- hydrogenated amorphous silicon carbonitride (SiCN:H) with 39% H (modelled as Si36N22C28H54), reaction Si-CH3 + HCl → Si-Cl + CH4 of one molecule with one Si-CH3 bond, at one 1.87 Å bond picked as typical, with the attacked Si bonded to 1 H and 3 C, and the leaving C to 3 H and 1 Si at angles of 105°, 113° and 114° to the bond: PBE0-D3(BJ) on r²SCAN+rVV10 geometries (remark: not checked against measurements; the glass is a bond-switching model) encounter complex energy relative to the infinitely separated molecule and glass -0.61 eV
- borophosphosilicate glass with three B and two P to 14 Si (modelled as Si28B6P4O75), reaction P=O + H2O → P(OH)-OH of one molecule with one P=O bond, at one 1.46 Å bond picked for a low transition state, with the attacked P bonded to 4 O, and the double bond's O to 1 P: PBE0-D3(BJ) on r²SCAN+rVV10 geometries (remark: not checked against measurements; the glass is a bond-switching model) encounter complex energy relative to the infinitely separated molecule and glass -0.07 eV